Simulation summary

We ran r²SCAN+rVV10 on NaLa3I4 [P-3m1] and found that its atomic volume is 32.4 Å3/atom.
When rock-salt ScP is calculated with DFT-PBEsol, the phonon contribution to the resistivity at T = 300 K along the best-conducting axis is 12.14 μΩ-cm, the ratio of the largest to the smallest principal resistivity is 1.00, the electron-phonon resistivity at 77 K in the Ziman approximation is 0.74 μΩ-cm, the temperature coefficient of resistivity (TCR) due to electron-phonon scattering at 300 K is 0.43 % per K, the Drude relaxation time at 300 K is 38.3 fs and the Drude plasma frequency ωp from PBEsol is 3.24 eV.